Q: What does r2SCAN give for CrFe14Si (space group Cmmm)?
A: The bulk modulus B is 162 GPa.

Q: What does r2SCAN+U give for Cu2MgO4 (space group I41/amd)?
A: The mean atomic volume is 11 Å³/atom.

Q: What does r2SCAN give for Y3As2Te (space group C2/m)?
A: The line resistivity at 8 nm linewidth and 300 K (square cross-section, r2SCAN) is 50.1 micro-ohm cm.

Task: estimate the r2SCAN+rVV10 result for the (100) face of Tl2SnTeSe4 (space group I4/mcm).
Answer: E_vac − E_VBM 5.2 eV

Task: estimate the r2SCAN result for Sr2Sc2Ge2O (space group I4/mmm).
Answer: phonon mean free path at 50% cumulative lattice thermal conductivity at 300 K (BTE, r2SCAN) 35.9 nm and four-phonon scattering rate of heat-carrying phonons normalized to their total rate at 300 K (Boltzmann equation, r2SCAN functional) 7.6 %

Q: What does Boltzmann equation in r2SCAN, with Sr's mass set to 138.9 give for double perovskite Sr2LuBiO6 (temperature: 300, mass of: Sr, mass: 138.9)?
A: The share of κ_lat due to interband phonon tunnelling at 300 K (r2SCAN, Boltzmann equation, mass substitution on one element) is 9.70 %, the four-phonon contribution to the total scattering rate of heat-carrying phonons at 300 K with one element's mass modified (BTE, r2SCAN) is 9.6 %, the phonon MFP at 50% κL accumulation at 300 K from the r2SCAN BTE with the atomic mass of one element modified is 52.5 nm, the κph,a (300 K, r2SCAN BTE, modified mass for one atomic species) is 3.66 W m-1 K-1, the r2SCAN lattice thermal conductivity κ_lat in the b direction at 300 K from the Boltzmann transport equation with one element's mass altered is 3.78 W m-1 K-1 and the lattice thermal conductivity along the c axis at 300 K (BTE, r2SCAN, one element's mass modified) is 3.81 W m-1 K-1.

Q: What does r2SCAN+U give for GdMoO4F (space group P21/c)?
A: The MFP above which phonons contribute half of κL at 300 K from the Boltzmann transport equation with r²SCAN+U is 23.5 nm and the Γ_4ph/Γ_total of heat-carrying phonons at 300 K (r2SCAN+U, BTE) is 21.0 %.

Q: What does r2SCAN give for Ba3Ir(CN)3 (space group P63/m)?
A: The mean atomic volume is 22 Å³/atom.

Q: What does HSE06+D3 give for LiGe3SbTe5 (space group R3m)?
A: The net spin moment is 0.0 Bohr magnetons per atom.

Task: estimate the Boltzmann equation in r2SCAN result for AgCd2InSe4 (space group I-42m).
Answer: off-diagonal share of the lattice thermal conductivity at 300 K from r2SCAN Boltzmann transport 5.59 %, r2SCAN Boltzmann-transport lattice thermal conductivity anisotropy (highest/lowest direction) at 300 K 1.08, lattice thermal conductivity along the least conductive direction at 300 K (BTE, r2SCAN) 1.88 W m-1 K-1, average relative linewidth ⟨Γ/ω⟩ at 300 K from the r2SCAN phonon Boltzmann equation 3.88 %, average κL at 300 K (BTE, r2SCAN) 1.93 W m-1 K-1 and average lattice thermal conductivity at 300 K for a grain size of 20 nm (r2SCAN) 0.745 W m-1 K-1

Task: estimate the r2SCAN, of the electrons alone, at long wavelengths result for RbCu2TaTe4 (space group Ama2).
Answer: refraction index 2.627 and n_max − n_min 0.212

Task: estimate the r2SCAN result for the (01-18) face of Ti4C3O (space group R-3m).
Answer: work function 3.4 eV

Q: What does r2SCAN give for BaZnSi (space group P6_3/mmc)?
A: The formation enthalpy is -0.5 eV/atom.

Q: What does phonons alone in PBEsol, with the spins held in order, at 300 K give for Fe13Pt3 (space group Amm2)?
A: The phonon-limited electron mean free path at 300 K is 22.6 nm and the ρph(300 K) is 8.41 micro-ohm cm.

Task: estimate the r2SCAN result for LaIn3N4 (space group Cm).
Answer: calculated min. direct gap 0.63 eV

Task: estimate the phonons alone in r2SCAN, at 300 K result for Zr3Al (space group I4/mmm).
Answer: r2SCAN electron mean free path at 300 K, including any spin-orbit correction 2.7 nm and phonon-limited electrical resistivity at 300 K (r2SCAN, including any spin-orbit correction) 52.38 micro-ohm cm

Task: estimate the HSE06 result for AgCuAl2S4 (space group I-4).
Answer: calculated min. direct gap 3.07 eV

Task: estimate the r2SCAN, from the optical spectrum result for CuZr4S8 (space group P3m1).
Answer: Drude plasma energy ħω_p 2.10 eV

Q: What does HSE06 give for NaInSn2 (space group P2_12_12_1)?
A: The BTE-calculated κ_latt in the direction of easiest heat flow at 300 K (DFT-HSE06) is 1.08 W m-1 K-1.

Task: estimate the PBEsol, with independent particles result for Ir2Si (space group Pnma) (gap: HSE06, wavelength: 248, period: 100, width: 30, height: 150).
Answer: film refractive index at 248 nm 2.47 and film k at 248 nm 2.31

Task: estimate the HSE06 result for Bi3ScMo2O12 (space group C2/c).
Answer: BTE-calculated a-axis lattice thermal conductivity κL at T = 300 K at the HSE06 level 1.40 W m-1 K-1, κ_lat along the b axis at 300 K from the phonon Boltzmann equation in HSE06 0.93 W m-1 K-1, κL along c at 300 K (HSE06, phonon BTE) 1.77 W m-1 K-1, κ-weighted median phonon MFP (HSE06, BTE, 300 K) 9.7 nm, average isotopically pure lattice thermal conductivity at 300 K (BTE, HSE06) 1.33 W m-1 K-1 and τ_4ph⁻¹/τ_tot⁻¹ for heat-carrying phonons at T = 300 K (HSE06, Boltzmann equation) 11.4 %

Experiment gives Al2CO (wurtzite type, P63mc) a density of 3.09 g/cm³ (X-ray density, x-ray diffraction).
Q: What does r2SCAN+rVV10 give for Al2CO (space group Pna2_1)?
A: The theoretical density is 3.07 g/cm³, the energy relative to the most stable decomposition products is 88 meV atom⁻¹ and the atomisation energy per atom is 5.96 eV/atom.

When MoGe2 (β, MoSi2 type, I4/mmm) is measured, the density is 8.91 g/cm³ (X-ray).
Task: estimate the r2SCAN+rVV10 result for MoGe2 (space group Pnma).
Answer: theoretical density 8.57 g/cm³, energy relative to the most stable decomposition products -101 meV atom⁻¹, atomisation energy per atom 4.89 eV/atom and total density of states (TDOS) at EF 0.10 per eV per atom

Q: What does r2SCAN+rVV10 give for Pm6HgS4 (space group Cmcm) (remark: 4f moments left out; the magnetic order is undecided)?
A: The maximum local magnetic moment is 0.07 μB, the volume magnetization μ0M is 0.03 T and the absolute spin polarisation at the Fermi level is 1 %.